Calculated properties

r2SCAN+rVV10 gives a freestanding Hf0.5Zr0.5O2 membrane with (111) faces and 2 cation layers, derived from the polar oIII polymorph (Pca2_1) (4 H2O adsorbed per side and 1 H⁺ moved to the negative side from the positive side for every 45 Å², alternately stacked Hf and Zr planes, polar direction parallel to c) (remark: not checked against measurements; some molecules are loosely bound and turn easily; sensitive to the arrangement of H; the k-mesh can miss a band edge) an electron affinity (from the bulk band edge, polarization's negative face) of 0.86 eV.

HSE06 on r2SCAN geometries gives an O atom (bonded to 1 In and 2 Ga; 3.28 Å from the defect) at an O vacancy holding one H (charge -1; as H on metal; the missing O was bonded to 2 In, 1 Ga and 1 Zn; nearest metals Zn at 2.0 Å, Ga at 2.1 Å, In at 2.3 Å, In at 2.5 Å and In at 3.2 Å) in a-InGaZnO (In:Ga:Zn = 3:1:1) (remark: such values missed their lab check; a learned potential made the glass; it may ionize in a larger cell; metals trap two of the electrons, and in HSE06 such forms are almost never as stable as charge +1) a quadrupole coupling C_Q of ¹⁷O of 5.39 MHz.

r2SCAN+rVV10 gives a short-circuited Mo(110)/wurtzite Al0.67Sc0.33N(0001)/Mo(110) capacitor (8 cation planes thick, ordered alloy with zigzag chains of the rarer cation, at +1% biaxial strain, bcc Mo strained to fit the film, abrupt single-domain model, planes counted from the interface that the polarization points away from) (remark: not checked against measurements) an out-of-plane polar cation-anion offset in cation plane 1 of 0.51 Å, an out-of-plane polar cation-anion offset in cation plane 2 of 0.48 Å, an out-of-plane polar cation-anion offset in cation plane 3 of 0.48 Å, an out-of-plane polar cation-anion offset in cation plane 4 of 0.48 Å, an out-of-plane polar cation-anion offset in cation plane 5 of 0.48 Å and an out-of-plane polar cation-anion offset in cation plane 6 of 0.48 Å.

HSE06-D3(BJ)//r2SCAN+rVV10 with a ωB97M-V cluster correction gives the etch step (*Si)2(*SiH)Si(NH2) + HCl(g) → (*Si)2SiCl(NH2) + *SiH2 (HCl breaking the Si-Si dimer bond) on Si(100)-2×1 with the dangling bond of every dimer atom saturated by one H (in-plane cell area of 1.18 nm²) (remark: r2SCAN+rVV10 missed its lab check on barriers; a higher saddle may lie on the way) a transition-state energy (relative to the separated reactants) of 1.01 eV and a reverse barrier of 2.16 eV.

DFT-HSE06 gives near-interface H interstitial in the o-HfO2(100)/a-SiO2 stack (3.5 Å from interface 1 on the orthorhombic HfO2 side, q = +1: bonded to 1 O, q = -1: bonded to 3 Hf) (remark: one site in one model; the H stays a proton, with its electrons on the stack's own atoms; this method missed its lab check) an effective correlation energy U (charge 0) of -3.04 eV.

DFT-r2SCAN gives an O atom (bonded to 2 In and 1 Ga; 3.62 Å from the defect) at interstitial H (charge +1; as a hydroxyl; nearest metals Ga at 2.5 Å, In at 2.5 Å, Ga at 2.8 Å, Zn at 2.9 Å and In at 2.9 Å) in amorphous In-Ga-Zn oxide (In:Ga:Zn = 2:1:3) (remark: not checked against measurements; a learned potential made the glass; without the cell's charged background, about 0.2 eV higher per unit of positive charge; with the core hole its sign may differ) an initial-state O 1s binding-energy shift (relative to its element's mean in the defect-free film) of 0.14 eV and an initial-state O 1s binding-energy shift (relative to the same atom without the defect) of 0.04 eV.

PBEsol on rescaled r2SCAN geometries predicts that a freestanding 0.45 nm (10-11) film of Ti (P63/mmc, no. 194) (slab of 4 atomic layers cleaved to leave Ti 0.37 Å above the underlying plane on each face) (remark: this method missed its lab check on elements' work functions) has a work function of 4.00 eV.

r2SCAN+rVV10 predicts that a gain peak (mostly the N-H stretch of weakly hydrogen-bonded NH bonded to three Ga) in the infrared difference spectrum (after less before, reacting groups only, field normal to the surface, 20 cm-1 line width) of the step N-H* + SiMe3(NMe2) → N-SiMe3* + HNMe2 on NH2/H-terminated GaN(10-10) (one NH2 on each surface Ga, one H on each surface N) (simulation cell of 1.0 nm²) (remark: the product may have lower forms) has a harmonic wavenumber of 3400 cm-1.

rev-vdW-DF2//r2SCAN+rVV10 gives the reaction O(surface) + H2S(g) → S(surface) + H2O(g) on initially bare rutile GeO2(110), after replacing 2.8 O per nm² by S (cell area 1.07 nm²) (remark: not checked against measurements; sensitive to the slab's thickness) a mean reaction energy (from zero up to this coverage) of 0.09 eV and a mean reaction energy (from 1.9 per nm² up to this coverage) of 0.24 eV.

G0W0@ωB97X-D3(BJ)//ωB97X-D3(BJ) gives gaseous AlMe(acac) (name: (acetylacetonato)(methyl)aluminium) (remark: not checked against measurements) a binding energy of occupied level 7 (counted from the highest, with levels of like energy grouped) of 13.1 eV, a binding energy of occupied level 8 (counted from the highest, with levels of like energy grouped) of 13.1 eV, a binding energy of occupied level 9 (counted from the highest, with levels of like energy grouped) of 13.8 eV, a binding energy of occupied level 10 (counted from the highest, with levels of like energy grouped) of 14.2 eV, a binding energy of occupied level 11 (counted from the highest, with levels of like energy grouped) of 14.9 eV and a binding energy of occupied level 12 (counted from the highest, with levels of like energy grouped) of 14.9 eV.

DFT-r2SCAN gives La on Zr's site next to a vacancy of O in monoclinic ZrO2 (P21/c) (charge +1, on the O site with 3 Zr at 2.05 to 2.16 Å) (remark: such values missed their lab check) an initial-state O 1s binding-energy shift from the perfect crystal (one atom 2.3 Å from the defect's centre) of 0.09 eV, an initial-state O 1s binding-energy shift from the perfect crystal (one atom 2.5 Å from the defect's centre, the lower in value of 2 sorts there) of -0.18 eV, an initial-state O 1s binding-energy shift from the perfect crystal (one atom 2.5 Å from the defect's centre, the higher in value of 2 sorts there) of 0.55 eV, an initial-state O 1s binding-energy shift from the perfect crystal (mean over 2 atoms 2.6 Å from the defect's centre) of 0.01 eV, an initial-state O 1s binding-energy shift from the perfect crystal (one atom 3.0 Å from the defect's centre, the lower in value of 2 sorts there) of 0.25 eV and an initial-state O 1s binding-energy shift from the perfect crystal (one atom 3.0 Å from the defect's centre, the higher in value of 2 sorts there) of 0.42 eV.

HSE06 on r2SCAN+rVV10 geometries gives wurtzite-type AlN with zinc substituted on 25% and germanium on 25% of the cation sites (fully relaxed, single Al24Zn12Ge12N48 SQS) (remark: this method missed its lab check) a theoretical band gap (counting any defect levels) of 2.7 eV.

DFT-PBEsol predicts that the band of the O-H stretch of hydrogen-bonded OH bonded to Si (one mode per cell) at the reacting site before the step Zr-O-H* + Hf(NMe2)4 → Zr-O-Hf(NMe2)3* + HNMe2 (earlier: ZrCl4 binds at O-H and loses Cl as HCl, then H2O replaces the grafted group's Cl with OH, releasing HCl (three times)) on alpha-cristobalite SiO2 (101) surface carrying 4.9 × 10¹⁴ single silanols/cm² (simulation cell of 1.6 nm²) (remark: not checked against measurements) has an infrared intensity (per cell, field normal to the surface) of 290 km/mol.

r2SCAN+rVV10 predicts that a single W adatom on a single pseudomorphic layer of Pd on Cu(100) (remark: a lower site may have been missed; the adatom is metastable, as it's lower once it enters or rearranges the surface; the adatom is partly embedded, or the surface buckles under it; the added element's arrangement is assumed) has a distance to the nearest Pd atom (at its lowest site) of 2.38 Å, a height above the clean surface's outermost atom (at its lowest site) of 1.47 Å, a Bader charge (at its lowest site) of 0.88 e and a magnitude of its Hirshfeld spin moment (at its lowest site) of 1.11 μB.

LAK on r2SCAN geometries gives an O atom (bonded to 3 Ga; 3.59 Å from the defect) at an O vacancy holding two H (charge +2; as one H on metal and a hydroxyl; the missing O was bonded to 3 Ga; nearest metals Ga at 1.9 Å, Ga at 2.0 Å, Ga at 2.1 Å, Zn at 3.0 Å and Ga at 3.1 Å) in amorphous Ga-Zn oxide (Ga:Zn = 5:1) (remark: such values missed their lab check; a learned potential made the glass) a quadrupole coupling C_Q of ¹⁷O of 5.15 MHz.

r2SCAN+rVV10//rev-vdW-DF2 predicts that Si3H8 adsorbed on Co/Si-terminated CoSi(100) precovered with 4.3 PF3 per nm² (1.17 nm² cell) (remark: the same calculation in rev-vdW-DF2 missed its lab check on clean surfaces; an adsorbate has partly split; an adsorbed state may be short-lived; it may split as it lands; the slab's lower magnetic state isn't used) has a change in adsorption energy from the clean surface (positive if weaker) of 2.63 eV.

r2SCAN on PBEsol geometries predicts that randomly placed Ar atoms on Sc sites in Al3Sc (Pm-3m) (2.9 per 100 lattice sites, or 12% of the Sc sites) has a density of states at the Fermi level of 0.31 states/(eV atom).

ωB97M-V//r2SCAN+rVV10 gives the ligand transfer F* + AlCl(CH3)2 → CH3* + AlFCl(CH3), which hands CH3 to a top Zr atom (originally bonded to 6 F) on beta-ZrF4 (-111) (cell area 1.80 nm²) (remark: r2SCAN+rVV10 missed its lab check on barriers; a higher saddle may lie on the way; a lower path may exist; a more strongly bound state lies off this path; the barrier may be largely the molecule's release from another site) an overall barrier (largest rise from any state to a later one, desorption included) of 1.73 eV.

DFT-HSE06 predicts that a vanadium substitutional on In in ordered In0.75Al0.25As (P-43m, no. 215) (ordered alloy) (remark: this method missed its lab check) has an only stable charge of 0.00 e.

TASK on r2SCAN geometries gives InN (P63mc) with Te on 6.25% of the N sites (2.0×10²¹ cm⁻³) (periodic array of neutral dopants, at the undoped r2SCAN lattice, no spin-orbit coupling) (remark: not checked against measurements) a Fermi level above the conduction band edge (undoped host with as many electrons in jellium) of 2.095 eV.

DFT-PBEsol gives Ti diffusion along the Σ13 (31-40)[0001] symmetric tilt grain boundary in hcp Ru (remark: the same calculation in r2SCAN missed its lab check) a migration barrier of the pair of substitutional Ti and a vacancy on Ru sites (along [0001]) of 1.80 eV, a migration barrier of the pair of substitutional Ti and a vacancy on Ru sites (along [5-720]) of 1.88 eV and a migration barrier of the Ti interstitial or interstitialcy (along [0001]) of 1.16 eV.

ωB97X-D3(BJ) gives the protonolysis reaction SnCl4 + (CH3)3CNH2 → Sn((CH3)3CNH)Cl3 + HCl in the gas phase an activation entropy at 298 K and 1 bar (from separated reactants, singlet path) of -166.4 J/(mol K) and a zero-point contribution to the activation enthalpy (from separated reactants, singlet path) of -9.5 kJ/mol.

r2SCAN+rVV10 gives the removal of one surface atom as SiH3(g) on H-covered 4H-SiC(11-20) (bare starting surface, 22.4 H nm⁻²) (cell area 1.07 nm²) (remark: not checked against measurements; a rebuilt layer, which a real surface needn't reach; an upper bound) a removal energy (at the easiest site found, with any ligands taken from the surface) of 3.41 eV.

RPBE on rescaled r2SCAN geometries predicts that a freestanding 5.05 nm (110) film of RhAl (Pm-3m, no. 221) (24-atomic-layer-thick film) (remark: this method missed its lab check on elements' work functions) has a work function of 4.75 eV.

r2SCAN+rVV10 predicts that an orthorhombic (Pca2_1) Hf0.5Zr0.5O2(001) ferroelectric capacitor with Mo(110) electrodes at zero bias (8 cation planes, ordered alloy, bcc Mo strained to fit the film, single-domain abrupt model, P vs cubic fluorite, P↑ (bottom to top), one added O atom between cation planes 4 and 5 from the bottom, one per 79 Å², zero net charge, planes counted from the interface that P points away from) (remark: not checked against measurements) has a defect-induced band shift relative to the Fermi level in cation plane 7 of -0.01 eV and a defect-induced band shift relative to the Fermi level in cation plane 8 of 0.00 eV.

CCSD(T)//ωB97X-D3(BJ) gives the gas-phase ion-pair formation e⁻ + BMe3(thf) → BMe2(thf)⁺ + CH3⁻ + e⁻ (thf: tetrahydrofuran) (remark: not checked against measurements) a thermochemical threshold energy at 0 K of 8.03 eV.

harmonic transition-state theory on RPBE//rev-vdW-DF2 gives Si3H8* dissociation to SiH3SiH2SiH2* + H* over Si-precovered, Si-terminated tetragonal WSi2(112) (14.5 adatoms/nm²) (A = 1.24 nm²) (remark: the surface itself rearranges; the layer rearranges into a lower form than its reference; an adsorbed state may be short-lived; the barrier may be far too high, as the path may not begin at the reactant's lowest pose; the search may have missed a lower arrangement of the layer; the reactant is unbound in this method, so this means little) a log10 of the forward rate constant in s⁻¹ (200 °C) of 5.6, a log10 of the forward rate constant in s⁻¹ (300 °C) of 6.6 and a log10 of the forward rate constant in s⁻¹ (400 °C) of 7.4.

DFT-r2SCAN gives a Na substitutional on Ti (Na(Ti)) in Ti2AlN (P63/mmc, no. 194) a Bader charge of Na of 0.76 e, a magnetic moment of Na of 0 μB, a relaxation volume of 6.9 Å³, a shortest Na-N distance of 2.27 Å and a shortest Na-Al distance of 2.79 Å.

PW6B95-D3(BJ)//ωB97X-D3(BJ) gives the reactant complex of the gas-phase ligand exchange MoHCp(CO)3 + AlCl3 → MoHCl(CO)3 + AlCpCl2 (singlet) (remark: not checked against measurements) an enthalpy at 298 K relative to the separated reactants of -76.3 kJ/mol.

r2SCAN+rVV10 with HSE06 band edges gives a Cd substitutional on As (Cd(As)) in α-As2Te3 (Wyckoff 4i, first shell of 6 Te, mean neighbour distance 2.87 Å, at the chemical-potential limit most favourable to the defect (Cd: -1.03 eV, As: -0.02 eV, zero = pure element)) (remark: not checked against measurements) a formation energy with Fermi level at valence band top (charge +1) of 0.95 eV, a formation energy with Fermi level at valence band top (charge -1) of 0.89 eV and a formation energy with Fermi level in mid gap of 0.51 eV.

TASK on r2SCAN geometries predicts that silicon-doped GaSb (F-43m) with a dopant concentration of 5.5×10²⁰ atoms/cm³ (3.12% of the gallium replaced) (periodically arranged neutral impurities, cell dimensions from r2SCAN+rVV10 for the undoped crystal, no spin-orbit interaction) (remark: the same calculation in HSE06 missed its lab check; the sampled k-points may miss some valleys) has a Fermi level above the valence band edge of 1.368 eV, a rise of the absorption edge of 0.537 eV, an optical effective mass of the electrons of 0.179 m_e and a unscreened plasma energy of 2.06 eV.

harmonic transition-state theory on r2SCAN+rVV10//rev-vdW-DF2 predicts that the reaction Ni(CH2CHCH2)(Cp)* → Ni(CH2CHCH2)* + (Cp)* on Ni-terminated δ-Ni2Si(100) (axes b < a < c) precovered with 1.9 CH2CHCH2 per nm² (A = 1.05 nm²) (remark: the same calculation in rev-vdW-DF2 missed its lab check on clean surfaces' barriers; the layer rearranges into a higher form than its reference, and a lower one may exist; may be too fast, as any rise to the separated fragments isn't counted) has a log10 of the reaction probability per collision from the gas (300 °C, if the layer doesn't block it) of 0.0.